With r2SCAN-D4/SMD//B3LYP-D4, we obtain for aqueous Si–N bond cleavage in Si(NH<sub>2</sub>)<sub>2</sub>F-NHSiH<sub>3</sub> (Si3N4 cluster model) by H2O with the assistance of H<sub>2</sub>SO<sub>4</sub> (reactants plus 3 explicit H2O, preformed etchant complex conc. 1 M, associative mechanism) (remark: this method missed its lab check) a Gibbs energy of the fourth intermediate relative to the separated reactants (adduct, 25 °C) of -69.2 kJ/mol, a Gibbs energy of the fifth transition state relative to the separated reactants (2 H transfers, 25 °C) of -64.0 kJ/mol, a Gibbs energy of the fifth intermediate relative to the separated reactants (adduct, 25 °C) of -113.7 kJ/mol, a Gibbs energy of the sixth transition state relative to the separated reactants (Si-O breaks, 25 °C) of -43.9 kJ/mol, a Gibbs energy of the sixth intermediate relative to the separated reactants (adduct, 25 °C) of -59.6 kJ/mol and a Gibbs energy of the seventh transition state relative to the separated reactants (Si-O forms, 25 °C) of -43.4 kJ/mol.
Calculations on ethylenediamine-promoted hydrolytic cleavage of the Si–N bond of SiF<sub>3</sub>-N(SiH<sub>3</sub>)<sub>2</sub> (a cluster representing silicon nitride) in water (3 additional explicit H₂O, etchant at 1 mol L⁻¹, associative reaction path) with ωB97M-V/C-PCM//B3LYP-D4 (remark: this method missed its lab check) yield a Gibbs energy of the fourth intermediate relative to the separated reactants (adduct, 25 °C) of -37.5 kJ/mol, a Gibbs energy of the fifth transition state relative to the separated reactants (Si-N breaks, 25 °C) of -35.3 kJ/mol and a Gibbs energy of the product complex relative to the separated reactants (25 °C) of -78.9 kJ/mol.